Computed values

GaH$_{3}$···AlH$_{2}$(C$_{2}$H$_{5}$) product complex formed by gas-phase ligand exchange between GaH$_{2}$(C$_{2}$H$_{5}$) and AlH$_{3}$, singlet state; ωB97X-D3(BJ); Mayer bond order for the additional inter-reactant H-Al bond: 0.46; sum of Hirshfeld charges on the atoms of the first reactant: -0.05 e